Compound & Symmetry & Case & Functional & Remark & Result \\
\hline
Al$_{7}$Ag & Fm$\bar{3}$m & - & r2SCAN+SOC & - & electronic DOS in a window of about ±0.4 eV centered on the Fermi energy 0.326 states/eV per atom \\
Sc3Cu7Zn2 & C2/m & neutral Sc vacancy (16-fold site), 36-atom cell & HSE & - & electronic DOS in a window of about ±0.4 eV centered on the Fermi energy 0.495 states/eV per atom \\
Ir3PtNi4Si8 & Pm & - & LDA & - & electronic DOS in a window of about ±0.4 eV centered on the Fermi energy 0.253 states/eV per atom \\
Pt$_{3}$CoFe$_{4}$ & C2/m & Cu at the Pt position (Cu$_{\mathrm{Pt}}$) (next to 4 Co and 8 Fe), sublattice concentration 1/12 & GGA-PBEsol & - & electronic DOS in a window of about ±0.4 eV centered on the Fermi energy 0.901 states/eV per atom; spin polarization near E$_{F}$ -32.32 %; net spin magnetisation per cell 53.53 μB; maximum atom-resolved spin moment 2.788 μB \\
Mo$_{3}$TiS$_{2}$Se$_{6}$ & P3m1 & Cr at the Mo position (Cr$_{\mathrm{Mo}}$) (site 2 of 3), sublattice concentration 1/12 & GFN1-xTB (tight binding) & doubtful: it relaxed to a cell whose proportions differ from the given one's by over 8% & electronic DOS in a window of about ±0.4 eV centered on the Fermi energy 0.343 states/eV per atom \\
TaCo & P21/m & - & GGA-PBEsol & - & electronic DOS in a window of about ±0.4 eV centered on the Fermi energy 0.665 states/eV per atom \\
Al$_{2}$Ag$_{2}$La & P4/nmm & neutral Ag monovacancy (V$_{\mathrm{Ag}}$) (5-fold site), calculated in a cell of 40 atoms & HSE12s & - & electronic DOS in a window of about ±0.4 eV centered on the Fermi energy 0.502 states/eV per atom \\
ZrAgCu & P-6m2 & Hf substituting for Zr, 1 in 12 & HSE & - & electronic DOS in a window of about ±0.4 eV centered on the Fermi energy 0.550 states/eV per atom \\
FeSb$_{2}$O$_{6}$ & P4$_{2}$/mnm & - & HSE & - & electronic DOS in a window of about ±0.4 eV centered on the Fermi energy 0.089 states/eV per atom; spin polarization near E$_{F}$ -94.24 %; maximum atom-resolved spin moment 3.597 μB \\
Ga$_{3}$Ti$_{7}$Hf$_{3}$Sb$_{3}$ & P$\bar{6}$2m & neutral antisite Hf on the Ga sublattice (Hf$_{\mathrm{Ga}}$), calculated in a cell of 32 atoms & TM & - & electronic DOS in a window of about ±0.4 eV centered on the Fermi energy 0.843 states/eV per atom \\
ZnY$_{4}$N$_{3}$ & P6$_{3}$/mmc & neutral Zn monovacancy (V$_{\mathrm{Zn}}$), calculated in a cell of 48 atoms & r²SCAN & - & electronic DOS in a window of about ±0.4 eV centered on the Fermi energy 0.384 states/eV per atom \\
ScPd5In2 & I4/mmm & neutral Sc-on-In antisite, 32-atom cell & GGA-PBEsol & - & electronic DOS in a window of about ±0.4 eV centered on the Fermi energy 0.324 states/eV per atom \\
Zn$_{6}$AgTi & P4/mmm & - & GGA-PBEsol & - & electronic DOS in a window of about ±0.4 eV centered on the Fermi energy 0.367 states/eV per atom \\
Cr$_{4}$ZnCuS$_{8}$ & F222 & neutral S interstitial (S$_{\mathrm{i}}$), calculated in a cell of 28 atoms & r²SCAN & - & electronic DOS in a window of about ±0.4 eV centered on the Fermi energy 0.267 states/eV per atom; spin polarization near E$_{F}$ 67.18 %; net spin magnetisation per cell 22 μB; maximum atom-resolved spin moment 2.853 μB \\
Ni$_{4}$MoTiSi$_{9}$ & Cm & Co at the Ni position (Co$_{\mathrm{Ni}}$) (site 4 of 4), sublattice concentration 1/12 & r²SCAN & - & electronic DOS in a window of about ±0.4 eV centered on the Fermi energy 0.355 states/eV per atom \\
L12 Ir$_{3}$Nb & - & Ta at the Ir position (Ta$_{\mathrm{Ir}}$), sublattice concentration 1/24 & GGA-PBEsol & - & electronic DOS in a window of about ±0.4 eV centered on the Fermi energy 0.470 states/eV per atom \\